DFT results

| Formula | Space group | Case | Theory | Result |
|---|---|---|---|---|
| V3S3SeTe2 | Cm | on the lattice of Mo3S3SeTe2 | rVV10 | density of states within about 0.2 eV of the Fermi level 0.444 states/eV per atom; spin polarisation near the Fermi level -44.04 %; largest spin moment on one atom 0.777 μB |
| Au2BiIn | Pm, no. 6 | external pressure of 2 GPa | GGA-PBEsol | density of states within about 0.2 eV of the Fermi level 0.388 states/eV per atom; mean Fermi velocity 9.500 10⁵ m/s |